First-principles data

cubic Sr3PbO4 [#221] by GGA-PBEsol => harmonic average of the effective mass of holes over crystal directions 0.161 mₑ, G_VRH 54.39 GPa, Young's modulus (Voigt–Reuss–Hill average) 137.3 GPa, second-order elastic constant C11 185.1 GPa, second-order elastic constant C12 52.03 GPa
tetragonal Hf4TiBN4 [#87] by r²SCAN => ρ 11.86 g/cm³, average nearest-neighbor distance ⟨d_NN⟩ 2.239 Å, a 7.197 Å, lattice constant c 4.479 Å, average distance from the Ti site to its 6 nearest neighbors 2.277 Å